Mo3P [I-42m] | DFT (r2SCAN) | near-Fermi-level density of states (DOS, window half-width ≈ 0.4 eV): 0.669 states/eV per atom
PdCo2RhO6 [R3, #146] | DFT (r2SCAN) | lattice constant a: 5.025 Å | unit-cell edge length c: 13.67 Å | mass per unit volume: 7.052 g/cm3 | avg. NN distance r_NN: 1.944 Å | mean nearest-neighbour (NN) distance of cobalt for a coordination number of 6: 1.986 Å
MgTiZn2 [Fm-3m, #225], (110)-oriented surface, 8.9 Å thick layer | DFT-PBEsol | calculated E_g: 0.00 eV
Mg2CdSe3 [Cc, #9], (010)-oriented surface, 19.0 Å thick layer | TASK | calculated E_g: 3.73 eV
V2Zn3HgGa2 [Fmmm, #69] | hybrid DFT (HSE06) | near-Fermi-level density of states (DOS, window half-width ≈ 0.4 eV): 0.248 states/eV per atom | G_H: 68.30 GPa | E_VRH: 173.2 GPa | ω_max(Γ) of the simulation cell: 284.0 cm⁻¹ | mixing enthalpy with respect to P4/mmm VZn2Ga and P4/mmm VHg2Ga: 23.32 meV/atom | Poisson's ratio (Voigt–Reuss–Hill average): 0.268
CdZn3Se3Te [R3m, #160], Zn_Te^{0} defect, supercell size: 32 atoms, reference: pure elements | MACE-MPA-0+D3(BJ) (machine-learned potential) | defect formation enthalpy ΔH_f: 2.61 eV
AsPN2F4 [Cm] | HSE06+D3 | mass per unit volume: 2.958 g/cm3 | avg. NN distance r_NN: 1.604 Å | lattice constant a: 5.406 Å | b-axis length: 8.686 Å | unit-cell edge length c: 5.019 Å | ∠(a, c) of the conventional cell: 90.33 °
Mo6CoPt [P4/mmm, #123], Mo_Co^{0} defect, 32 atoms per supercell | BEEF-vdW | near-Fermi-level density of states (DOS, window half-width ≈ 0.4 eV): 1.004 states/eV per atom | electron spin polarization in an energy window around E_F: -6.60 % | total spin magnetic moment of the cell: 2.612 Bohr magnetons | maximum spin magnetic moment on a single atom: 0.784 Bohr magnetons
SnGe11 [R3, #146], Si_Sn defect, site fraction 1/4 | DFT-PBEsol | substitution energy: -0.11 eV
MgZn3O4 [I4/mmm, #139], (100)-oriented surface, 4.3 Å thick layer | rigid-ion Morse (force field) | surface formation energy: 1.02 J m-2
SrNiCu2 [R-3m, #166], (10-10)-oriented surface, 4.7 Å thick layer | r2SCAN+rVV10 | work function: 3.20 eV
Sr3CaSe4 [Pm-3m, #221], Ba_Sr defect, site fraction 1/12 | hybrid DFT (HSE06) | calculated max. energy gap near E_F: 2.990 eV | calculated ε(lowest unoccupied) − ε(highest occupied): 2.990 eV